First-principles data

OH-terminated amorphous InGaZnO4 (6.9 OH nm⁻²), band of the O-H stretch of OH bonded to Ga (the lower in wavenumber of 2 such; one mode per cell) at the reacting site after the step O-GaMe2* + H2O → O-GaMe(OH)* + CH4 (earlier: GaMe3 binds at O-H and loses Me as CH4), 1.2 nm² cell by DFT-PBEsol (remark: one small patch, and a learned potential made the glass; the product may have lower forms) → avg. bond length (stretching bonds) 0.978 Å
β-Si3N4(0001) with 6.0 NH2 and 6.0 NH per nm², band of the Hf-N stretch of NH2 bonded to Hf (the higher in wavenumber of 2 such; one mode per cell) at the reacting site after the step N-HfCl2(NH2)* + NH3 → N-HfCl(NH2)2* + HCl (earlier: HfCl4 binds at N-H and loses Cl as HCl, then NH3 replaces the grafted group's Cl with NH2, releasing HCl), 1.5 nm² cell by DFT-PBEsol (remark: the product may have lower forms) → avg. bond length (stretching bonds) 2.077 Å
OH-terminated amorphous SiO2 (4.1 OH nm⁻²), band of the Si-O stretch of O bonded to Hf and Si (mixed with the Si-O stretch of OH bonded to Si; antisymmetric Hf-O stretch of O bonded to Hf and Si; the lower in wavenumber of 2 such; one mode per cell) at the reacting site after the step O-H* + O-HfBr3* → (O)2HfBr2* + HBr (earlier: HfBr4 binds at O-H and loses Br as HBr), 1.5 nm² cell by r2SCAN+rVV10 (remark: one small patch, and a learned potential made the glass; the product may have lower forms) → avg. bond length (stretching bonds) 1.616 Å, Cartesian interatomic force constant along the bond 24.7 eV/Å², relative contribution of the named vibration to the band 44 %
uncovered (110) face of tungsten, band of the symmetric C-H stretch of CH2 bonded to C and S (one mode per cell) at the reacting site after the step EtSH → SEt* + H* (EtSH dissociates at a bond to H), 1.1 nm² cell by rev-vdW-DF2 (remark: the product may have lower forms) → avg. bond length (stretching bonds) 1.101 Å
p(2×2)-O on Ru(0001) at a quarter monolayer in hcp hollows, band of the Hf-N stretch of N bonded to two C and Hf (mixed with the torsion of CH3 bonded to N; the lower in wavenumber of 2 such; one mode per cell) at the reacting site after the step Hf(NMe2)4 → Hf(NMe2)3* + NMe2*, 1.0 nm² cell by r2SCAN+rVV10 (remark: the product may have lower forms) → avg. bond length (stretching bonds) 2.064 Å, Cartesian interatomic force constant along the bond 14.2 eV/Å², relative contribution of the named vibration to the band 34 %
hydroxylated α-Al2O3(1-102) (4.1 terminal OH/nm², 4.1 bridging OH/nm²), band of the O-H stretch of hydrogen-bonded OH bonded to three Al (the lower in wavenumber of 2 such; one mode per cell) at the reacting site after the step O-H* + HfCl4 → O-HfCl3* + HCl, 1.2 nm² cell by rev-vdW-DF2 (remark: the product may have lower forms) → avg. bond length (stretching bonds) 1.040 Å
uncovered (110) face of molybdenum, band of the Mo-C stretch of C bonded to three Mo and O (one mode per cell) at the reacting site after the step W(CO)6 → W(CO)5* + CO*, 1.1 nm² cell by rev-vdW-DF2 (remark: the product may have lower forms) → avg. bond length (stretching bonds) 2.165 Å
OH-terminated amorphous HfO2 (6.7 OH nm⁻²), band of the O-H stretch of OH bonded to two Hf (one mode per cell) at the reacting site after the step O-H* + MoO2Cl2 → O-MoO2Cl* + HCl, 1.2 nm² cell by DFT-PBEsol (remark: one small patch, and a learned potential made the glass; the product may have lower forms) → avg. bond length (stretching bonds) 0.972 Å